DFT results

[HSE06] Mg4Si3GeN8 in P1, -1.2% uniaxial strain along [010]: calculated minimum direct band gap = 5.571 eV
[PBEsol] W₂N (ditungsten nitride) in P6₃/mmc, (101̄0) biaxial strain, ε = +4.5%: N(E) within ~0.2 eV of EF = 0.572 states/eV per atom, E_strained − E_unstrained = 81.43 meV per atom, mean in-plane stress σ∥ (positive = tensile) = 22.46 GPa